{"compound": "HfZrO4", "space_group": "Pc, no. 7", "system": "defect pair of a hydrogen interstitial and a titanium-on-hafnium substitution, polar orthorhombic phase, Hf and Zr in alternate (001) planes, charge -3, spin 1, about C1 symmetry, nucleus: Ti with 7 O at 2.18 to 2.42 Å, part of the defect and with the most spin", "method": "hybrid DFT (HSE06)", "remark": "transition-metal guests' couplings missed their lab check; much of the isotropic part may be the PAW potential's error; the orbital term is left out, and may be large", "principal titanium-47 hyperfine parameter closest to zero [MHz]": 37.4, "intermediate-magnitude principal value of the ⁴⁷Ti hyperfine tensor [MHz]": 42.3, "⁴⁷Ti hyperfine matrix eigenvalue with the largest absolute value [MHz]": 44.6, "core spin-polarisation contribution to the ⁴⁷Ti Fermi contact term [MHz]": 51.5}
{"compound": "monoclinic HfO2", "space_group": "P21/c", "system": "C on O's site next to Ti on Hf's site, charge +1, spin 1/2, on the O site with 3 Hf at a mean 2.08 Å, about C1 symmetry, nucleus: Ti with 1 C at 1.96 Å and 6 O at 1.99 to 2.23 Å, part of the defect, 1.96 Å from the atom with the most spin", "method": "hybrid DFT (HSE06)", "remark": "transition-metal guests' couplings missed their lab check; this charge is never the stable one; much of the isotropic part may be the PAW potential's error; the orbital term is left out, and may be large", "principal titanium-47 hyperfine parameter closest to zero [MHz]": 1.57, "intermediate-magnitude principal value of the ⁴⁷Ti hyperfine tensor [MHz]": -1.99, "⁴⁷Ti hyperfine matrix eigenvalue with the largest absolute value [MHz]": 7.44, "core spin-polarisation contribution to the ⁴⁷Ti Fermi contact term [MHz]": 3.97}
{"compound": "anatase (TiO2)", "system": "vanadium-on-titanium substitution, charge -1, spin 1, about C2v symmetry, nucleus: Ti with 6 O at 1.88 to 1.99 Å, 3.75 Å from the atom with the most spin, mean of 2 alike", "method": "hybrid DFT (HSE06)", "remark": "hardly checked against measurements for such a metal", "principal titanium-47 hyperfine parameter closest to zero [MHz]": 0.57, "intermediate-magnitude principal value of the ⁴⁷Ti hyperfine tensor [MHz]": 0.60, "⁴⁷Ti hyperfine matrix eigenvalue with the largest absolute value [MHz]": 1.01, "core spin-polarisation contribution to the ⁴⁷Ti Fermi contact term [MHz]": 0.40}
{"compound": "HfSiO4", "space_group": "I41/amd", "system": "Si on Hf's site next to Ti on Hf's site, charge -1, spin 1/2, about Cs symmetry, nucleus: Ti with 7 O at 1.97 to 2.21 Å, part of the defect and with the most spin", "method": "hybrid DFT (HSE06)", "remark": "transition-metal guests' couplings missed their lab check; much of the isotropic part may be the PAW potential's error; the orbital term is left out, and may be large", "principal titanium-47 hyperfine parameter closest to zero [MHz]": 14.1, "intermediate-magnitude principal value of the ⁴⁷Ti hyperfine tensor [MHz]": 42.4, "⁴⁷Ti hyperfine matrix eigenvalue with the largest absolute value [MHz]": 78.2, "core spin-polarisation contribution to the ⁴⁷Ti Fermi contact term [MHz]": 63.6}